Computed values

- Si-I, N–S defect pair (N_i–S_Si), charge 0, spin 1/2, about Cs symmetry, nucleus: Si with 1 N at 1.77 Å and 3 Si at 2.24 to 2.34 Å, 4.38 Å from the atom with the most spin: PBEsol on HSE06 geometries (remark: the cell is far too small for this state; the isotropic part lacks core polarization) isotropic ²⁹Si hyperfine parameter A_iso -42.3 MHz, anisotropic HF interaction constant b for ²⁹Si (defined by A∥ = a + 2b) -0.98 MHz
- 4H-SiC, defect pair of vanadium at the Si position and F at the C position, 4H polytype, charge -1, spin 3/2, on the hexagonal site of Si and the quasi-cubic site of C, about Cs symmetry, nucleus: Si with 4 C at 1.84 to 1.91 Å, 3.17 Å from the atom with the most spin, mean of 2 alike: r²SCAN on HSE06 geometries (remark: the isotropic part lacks core polarization) isotropic ²⁹Si hyperfine parameter A_iso -9.16 MHz, anisotropic HF interaction constant b for ²⁹Si (defined by A∥ = a + 2b) -0.71 MHz